DFT (r2SCAN) run on orthorhombic nickel palladium telluride NiPdTe(100) (space group Pnma, No. 62), non-spin-polarized finished: work function = 4.6 eV